Computed values

r²SCAN+rVV10 with HSE06 band edges predicts that the cubic Pd(111)/monoclinic Ta$_2$O$_5$(100) contact (remark: this method failed a lab check: a barrier's change between two metals on one substrate) has a Schottky barrier height for electrons of 1.00 eV and a Schottky barrier height for holes of 3.68 eV.